DFT results

anatase TiO2 (I4_1/amd, no. 141), substitutional Ge on the Ti site, in the q = 0 charge state | r²SCAN (remark: such values missed their lab check, which had only other elements) | initial-state Ti 2p core-level binding-energy shift relative to the perfect crystal, averaged over 2 atoms 3.0 Å from the defect center: -0.03 eV | initial-state Ti 2p core-level binding-energy shift relative to the perfect crystal, averaged over 2 atoms 3.1 Å from the defect center: -0.02 eV | initial-state Ti 2p core-level binding-energy shift relative to the perfect crystal, averaged over 4 atoms 3.7 Å from the defect center: -0.01 eV